* Nb6CoAs2 (space group P-62m): r2SCAN meta-GGA unscreened Drude plasma energy 3.14 eV, smallest eigenvalue of the unscreened plasma frequency tensor 3.00 eV, first (lowest) plasmon energy 20.57 eV, absorptance averaged over the solar spectrum in the opaque limit 40 %, T_vis of a 10 nm film 19 %, spectral width of the hyperbolic regime 0.00 eV